According to r2SCAN+SOC, Bi substituting for Ge in Sc4Ru7Ge6 [Im-3m] (1 in 12) has an energy of substitution of 1.5 eV.
According to HSE06+D3(BJ), the point defect Cl_S (site 3 of 5) in Hf3S5Te [P3m1, no. 156] (substitution level 1/20) has an energy of substitution of 0.4 eV.
According to DFT-r2SCAN, the point defect N_O in Fr2VOF5 [I4mm, no. 107] (substitution level 1/4) (remark: doubtful: the run may have ended in a false, metastable or unconverged electronic or spin state) has an energy of substitution of 5.6 eV.
At the r2SCAN+D3(BJ)-ATM level, the point defect O_P in La8As3P3N [R-3m, no. 166] (substitution level 1/6) shows an energy of substitution of -1.7 eV.
At the PET-MAD-S 1.6+D3(BJ) (machine-learned potential) level, the point defect Ta_Nb (site 1 of 2) in niobium trisulfide-I (substitution level 1/8) shows an energy of substitution of 0.1 eV.
At the DFT-PBEsol level, As substituting for S in Be2SSe [P-4m2] (1 in 16) shows an energy of substitution of 3.2 eV.
According to DFT-PBEsol, the point defect Pd_Al (next to 9 Al and 3 Mn) in rhombohedral Mn5Al8 (substitution level 1/16) has an energy of substitution of -1.3 eV.
According to r2SCAN+D3(BJ), the point defect In_Hg in Na2HgSnSe4 [I-4, no. 82] (substitution level 1/4) (remark: doubtful: it includes the strain energy of another functional's geometry) has an energy of substitution of -0.2 eV.